According to r2SCAN+rVV10 and r2SCAN, Rb2PdI2Br4 (I4/mmm) has a frequency of the most intense Raman mode of 131 cm⁻¹, a percent of the area under the Raman spectrum due to the strongest band of 99, a Raman efficiency (strongest line) of 4.5e+06 ×10⁻⁹ per cm per sr, a Raman efficiency (total) of 4.5e+06 ×10⁻⁹ per cm per sr and a mean ε∞ of 9.98.